First-principles data

cobalt palladium germanide CoPdGe2 [P21, No. 4]; SevenNet-l3i5 (machine-learned potential); V/N: 14.5 Å³/atom
rock-salt lead selenide(001) [Fm-3m, No. 225], thickness t = 12.4 Å; SCAN; CBM depth below vacuum: 3.48 eV; vs lab value: PbSe (Fm-3m): electron affinity 4.2 eV